* V_O with added S near the a-SiO₂/a-InGaZnO₄ interface (model 2), 1.3 angstroms inside the InGaZnO₄ (amorphous) from interface 2: r2SCAN (remark: one site in one model; a lower structure may be missing; includes a wider rearrangement of the stack; its depth differs with its charge; not checked against measurements) energy gain on capture of a free S atom (positive if bound) without change of the charge state +2 2.79 eV
* O-deficient site (V_O) with added S close to the a-Al₂O₃/a-InGaZnO₄ interface, 0.2 angstroms inside the InGaZnO₄ (amorphous) from interface 1: HISS (remark: one site in one model; not checked against measurements) energy gain on capture of a free S atom (positive if bound) without change of the charge state +1 2.70 eV, energy gain on capture of a free S atom (positive if bound) without change of the charge state 0 3.38 eV, binding energy of S relative to a free S atom (positive if bound), Fermi level at the CBM of amorphous InGaZnO₄ 3.38 eV
* O-deficient site (V_O) with added S close to the a-HfO₂/a-InGa₃Zn₂O₈ interface, 0.7 angstroms inside the InGa₃Zn₂O₈ (amorphous) from interface 1: HSE06 (remark: one site in one model; includes a wider rearrangement of the stack; not checked against measurements) energy gain on capture of a free S atom (positive if bound) without change of the charge state +1 3.36 eV, energy gain on capture of a free S atom (positive if bound) without change of the charge state 0 4.17 eV